First-principles data

At the PBEsol level, Mg2TiSiO6 (Cm) (remark: without LO-TO splitting) shows a top zone-centre optical mode of 983 cm^-1.

According to PBE+D3(BJ), SnPI (P3m1) has a crystal density of 5.477 g/cm³, a mean nearest-neighbor separation of 2.781 angstrom, a lattice parameter along the a axis of 3.964 angstrom, a unit-cell parameter c of 6.163 angstrom and a ⟨d⟩ from the Sn site to its 3 NNs of 2.569 angstrom.